DFT results

Compound	System	Method	Remark	Calculated change in the band gap on doping (between the host-like band edges) [eV]
2H-stacked WS$_2$ (P63/mmc) in which tellurium substitutes for 2.08% of the sulfur atoms (impurity density 7.7×10²⁰ cm⁻³)	non-SOC calculation, bulk layered phase, ordered array of charge-neutral dopants, undoped lattice constants from r2SCAN+rVV10	r2SCAN on r2SCAN+rVV10 geometries	the same calculation in HSE06 missed its lab check	-0.034
wurtzite CdS (P63mc) with Cl on 2.78% of the S sites (5.5×10²⁰ cm⁻³)	periodic array of neutral dopants, at the undoped r2SCAN+rVV10 lattice, no spin-orbit coupling	r²SCAN	the same calculation in HSE06 missed its lab check	-0.034
V-substituted InGaZnO$_4$ (R3m, 11.1% of the Ga sublattice, 1.4×10²¹ cm⁻³)	Ga/Zn layer-ordered crystal, periodic neutral dopants on C$_s$ sites, pristine r2SCAN cell, no SOC	LAK on r2SCAN geometries	not checked against measurements; another form is close in energy, and other methods may prefer it; other states lie between the host-like edges	0.074
HfS$_2$ (P-3m1) with 2.08% of the Hf sites occupied by Nb (3.1×10²⁰ cm⁻³)	bulk layered crystal, periodic array of neutral dopants, at the undoped r2SCAN+rVV10 lattice, site symmetry 2/m, no spin-orbit coupling	r2SCAN on r2SCAN+rVV10 geometries	not checked against measurements; another form is close in energy, and other methods may prefer it; other states lie between the host-like edges	-0.010
α-Ga$_2$O$_3$ (R-3c) with Al/(Al+Ga) = 6.25% (2.6×10²¹ cm⁻³)	periodic charge-neutral doping, pristine r2SCAN lattice constants, SOC not included	r²SCAN	the same calculation in HSE06 missed its lab check	0.066
In2O3 (Ia-3) with B on 6.25% of the In sites (1.9×10²¹ cm⁻³)	periodic array of neutral dopants, site beside 6 O, at the undoped r2SCAN lattice, site symmetry 1, no spin-orbit coupling	TASK on r2SCAN geometries	the same calculation in HSE06 missed its lab check; another form is close in energy, and other methods may prefer it; other states lie between the host-like edges	0.029
BP (F-43m) with Ge on 3.12% of the P sites (1.3×10²¹ cm⁻³)	periodic array of neutral dopants, at the undoped r2SCAN lattice, no spin-orbit coupling	r²SCAN	the same calculation in HSE06 missed its lab check	-0.117
α-Ga$_2$O$_3$ (R-3c) with Ge/(Ge+Ga) = 6.25% (2.6×10²¹ cm⁻³)	periodic charge-neutral doping, pristine r2SCAN lattice constants, SOC not included	HSE06 on r2SCAN geometries	this method missed its lab check	-0.407
F-43m AlAs host with tellurium incorporated at 1.56% of the arsenic lattice positions (3.4×10²⁰ cm⁻³)	periodic charge-neutral doping, pristine r2SCAN lattice constants, SOC not included	HSE06 on r2SCAN geometries	this method missed its lab check	-0.024
β-Ga2O3 (C2/m) with Y on 1.67% of the Ga sites (6.3×10²⁰ cm⁻³)	periodic array of neutral dopants, site beside 6 O, at the undoped r2SCAN lattice, no spin-orbit coupling	LAK on r2SCAN geometries	the same calculation in HSE06 missed its lab check	0.070
HfS$_2$ (P-3m1) with 2.08% of the S sites occupied by Br (6.2×10²⁰ cm⁻³)	non-SOC calculation, bulk layered phase, ordered array of charge-neutral dopants, undoped lattice constants from r2SCAN+rVV10	LAK on r2SCAN+rVV10 geometries	the same calculation in HSE06 missed its lab check	0.027
MgZnO$_2$ (Pmc21) with 12.5% of the Mg sites occupied by In (2.6×10²¹ cm⁻³)	neutral dopants arranged periodically in an ordered alloy, fixed undoped r2SCAN cell, without spin-orbit interaction	TASK on r2SCAN geometries	the same calculation in HSE06 missed its lab check	-0.674
HfS$_2$ (P-3m1) with 1.04% of the S sites occupied by As (3.1×10²⁰ cm⁻³)	non-SOC calculation, bulk layered phase, ordered array of charge-neutral dopants, undoped lattice constants from r2SCAN+rVV10	TASK on r2SCAN+rVV10 geometries	not checked against measurements; other states lie between the host-like edges	-0.016
4H polytype of SiC (P6₃mc) in which cadmium occupies 1.56% of the carbon sites (7.6×10²⁰ dopants per cm³)	periodic supercell, dopant charge state q = 0, h site next to 4 Si, undoped r2SCAN cell parameters, site point group 3m, SOC not included	TASK on r2SCAN geometries	not checked against measurements; other states lie between the host-like edges	0.154
Ge (Fd-3m) with Mg on 3.12% of the Ge sites (1.4×10²¹ cm⁻³)	periodic array of neutral dopants, at the undoped r2SCAN lattice, no spin-orbit coupling, conduction band edge taken at L	r²SCAN	the same calculation in HSE06 missed its lab check; the band edge that is followed isn't the host's outermost in this method	-0.179
F-43m BAs host with sulfur incorporated at 1.56% of the arsenic lattice positions (5.7×10²⁰ cm⁻³)	periodic charge-neutral doping, pristine r2SCAN lattice constants, SOC not included	HSE06 on r2SCAN geometries	this method missed its lab check	-0.040
InAs (F-43m) with Ti on 3.12% of the In sites (5.6×10²⁰ cm⁻³)	periodic array of neutral dopants, at the undoped r2SCAN+rVV10 lattice, site symmetry -42m, no spin-orbit coupling	LAK on r2SCAN geometries	not checked against measurements; another form is close in energy, and other methods may prefer it; other states lie between the host-like edges	0.174
MgZnO2 (Pmc21) with Ga on 12.5% of the Zn sites (2.6×10²¹ cm⁻³)	ordered alloy, periodic array of neutral dopants, at the undoped r2SCAN lattice, no spin-orbit coupling	TASK on r2SCAN geometries	the same calculation in HSE06 missed its lab check	-0.221
Si-doped Zn$_2$SnO$_4$ (P$_{4122}$), 25% Si_Sn, 3.1×10²¹ cm⁻³	periodic charge-neutral doping, pristine r2SCAN lattice constants, SOC not included	r²SCAN	the same calculation in HSE06 missed its lab check; other states lie between the host-like edges	0.010
GaAlAs2 (P-4m2) with Si on 3.12% of the As sites (6.8×10²⁰ cm⁻³)	ordered alloy, periodic array of neutral dopants, at the undoped r2SCAN lattice, no spin-orbit coupling	TASK on r2SCAN geometries	the same calculation in HSE06 missed its lab check	-0.073
HfS$_2$:Ta (space group P-3m1) with Ta substituting 11.1% of Hf, [Ta_Hf] = 1.7×10²¹ cm⁻³	non-SOC calculation, bulk layered phase, ordered array of charge-neutral dopants, undoped lattice constants from r2SCAN+rVV10	r2SCAN on r2SCAN+rVV10 geometries	the same calculation in HSE06 missed its lab check	-0.190
4H polytype of SiC (P6₃mc) in which lead occupies 1.56% of the carbon sites (7.6×10²⁰ dopants per cm³)	periodic supercell, dopant charge state q = 0, h site next to 4 Si, undoped r2SCAN cell parameters, site point group 3m, SOC not included	HSE06 on r2SCAN geometries	this method missed its lab check; another form is close in energy, and other methods may prefer it; other states lie between the host-like edges	0.108
Zn$_2$SnO$_4$ (P$_{4122}$) doped with Ce on 6.25% of the Sn sites (7.7×10²⁰ cm⁻³)	periodic charge-neutral doping, pristine r2SCAN lattice constants, SOC not included	LAK on r2SCAN geometries	the same calculation in HSE06 missed its lab check; other states lie between the host-like edges	0.098
SiGe (F-43m) with O on 6.25% of the Si sites (1.5×10²¹ cm⁻³)	ordered alloy, periodic array of neutral dopants, at the undoped r2SCAN lattice, site symmetry mm2, no spin-orbit coupling	TASK on r2SCAN geometries	not checked against measurements; the host is distorted throughout the cell; another form is close in energy, and other methods may prefer it; other states lie between the host-like edges	0.520
3C-SiC crystal (F-43m) with 1.5×10²¹ sulfur atoms per cubic centimeter incorporated on 3.12% of its carbon sites	periodic charge-neutral doping, pristine r2SCAN lattice constants, SOC not included	TASK on r2SCAN geometries	the same calculation in HSE06 missed its lab check	-0.124
MgZnO2 (Pmc21) with Cl on 1.56% of the O sites (6.6×10²⁰ cm⁻³)	ordered alloy, periodic array of neutral dopants, site beside 2 Mg and 2 Zn, at the undoped r2SCAN lattice, site symmetry m, no spin-orbit coupling	LAK on r2SCAN geometries	the same calculation in HSE06 missed its lab check; another form is close in energy, and other methods may prefer it	0.034
2H-stacked MoTe$_2$ (P63/mmc) in which vanadium substitutes for 4.17% of the molybdenum atoms (impurity density 5.4×10²⁰ cm⁻³)	non-SOC calculation, bulk layered phase, ordered array of charge-neutral dopants, undoped lattice constants from r2SCAN+rVV10	TASK on r2SCAN+rVV10 geometries	the same calculation in HSE06 missed its lab check	-0.038